hydroxylated α-cristobalite SiO2(101) (single silanols, 4.9 OH/nm²), surface O atom (bonded to Si, and to Mo of the adsorbate; 0.3 Å below the adsorbate-free surface's top heavy atom) beside the adsorbed product of the step O-Mo(NMe2)3* → O-MoH(NMe2)2* + MeN=CH2 (earlier: Mo(NMe2)4 binds at O-H and loses NMe2 as HNMe2), surface concentration Γ = 0.61 nm⁻² by HSE06 ΔSCF on r2SCAN+rVV10 geometries (remark: its lab check passed, but had no case like this; not fully relaxed in its magnetic state; the product may have lower forms) -> core-level O 1s binding energy (from the vacuum level of the adsorbate-free surface, calibrated to one measured line) 536.84 eV, core-level O 1s binding-energy shift (relative to the substrate's own line) -1.12 eV